Simulation summary

stepped silicon (001)-(2×1) surface, rebonded SB edge structure, all other surface sites capped by H, reaction GeH2(g) → GeH2* (addition to dangling bonds; the Ge atom bridges the two sites) at two neighbouring rebonded atoms at a step's foot (bare Si and bare Si), 4.73 nm² supercell
functional: HSE06-D3(BJ)//r2SCAN+rVV10
remark: not checked against measurements; its electronic state is in doubt; one of the step's bonds has already formed
adsorption energy before reaction (negative if bound): -2.24 eV

SiO<sub>2</sub>(101) surface in the α-cristobalite phase with a silanol number of 4.9 OH/nm² (single silanols), etch step (*CH2)(*O)2SiF + HF(g) → (*CH2)(*O)SiF2 + *OH (HF breaking the Si-O back bond; CH2 in place of one of the site's O neighbours), cell area 1.63 nm²
functional: RPBE//r2SCAN+rVV10
remark: not checked against measurements
adsorption energy before reaction (negative if bound): -0.42 eV
reaction energy (from the separated reactants to the product): 0.45 eV
reaction energy (from the separated reactants to the product, at the best site found): -0.04 eV